DFT results

Compound  System  Theory  Remark  ΔE<sub>seg</sub> (reference: most stable solute site in bulk Cu, negative = segregation favored) [eV]
Cl grain-boundary diffusion in the Σ = 11 (332)[1-10] symmetric tilt GB of FCC Cu  -  r²SCAN  this method missed its lab check  -0.96
Co diffusion along the coincidence interface between Cu (111) and the N-terminated (0001) face of WC-type TaN  surface cell ratio 4:3, misorientation 30°, ε1 = -0.6% and ε2 = -0.6% in TaN  RPBE  the same calculation in r2SCAN missed its lab check; an idealized interface  -0.40